Simulation summary

ωB97M-V/SMD//B3LYP-D4 run on first intermediate in the aqueous cleavage of the Si-N bond of SiF-NH at a corner of the cage Si4(NH)6, whose other corners bear H (a cluster model of silicon nitride) by HF2⁻, 3 further explicit waters, etchant at 1 mol/L, associative path; at this point: adduct finished: Wiberg index of the scissile Si–N bond to the leaving group = 0.72, intrinsic atomic orbital partial charge on the central silicon atom = 1.86 e, intrinsic atomic orbital (IAO) charge of the departing nitrogen = -1.18 e
ωB97M-V/SMD//B3LYP-D4 run on the third transition state in the aqueous cleavage of the Si-N bond of Si(NHSiH3)(NH2)2-NH2 (a cluster model of silicon nitride) by F⁻, 3 further explicit waters, etchant at 1 mol/L, associative path; at this point: Si-N breaks finished: Wiberg index of the scissile Si–N bond to the leaving group = 0.12, intrinsic atomic orbital partial charge on the central silicon atom = 1.81 e, intrinsic atomic orbital (IAO) charge of the departing nitrogen = -0.84 e
ωB97M-V/SMD//B3LYP-D4 run on the fifth intermediate in the aqueous cleavage of the Si-N bond of Si(NHSiH3)F2-NHSiH3 (a cluster model of silicon nitride) by HF with H3O⁺, 3 further explicit waters, etchant at 1 mol/L, its parts already together, associative path; at this point: adduct finished: Wiberg index of the scissile Si–N bond to the leaving group = 0.46, intrinsic atomic orbital partial charge on the central silicon atom = 1.91 e, intrinsic atomic orbital (IAO) charge of the departing nitrogen = -0.93 e, bond order (Wiberg) of the new Si–O linkage = 0.54
ωB97M-V/SMD//B3LYP-D4 run on the second transition state in the aqueous cleavage of the Si-N bond of Si(CH2SiH3)(OH)2-NHSiH3 (a cluster model of SiCN) by F⁻, 3 further explicit waters, etchant at 1 mol/L, associative path; at this point: H transfer finished: Wiberg index of the scissile Si–N bond to the leaving group = 0.47, intrinsic atomic orbital partial charge on the central silicon atom = 1.78 e, intrinsic atomic orbital (IAO) charge of the departing nitrogen = -1.05 e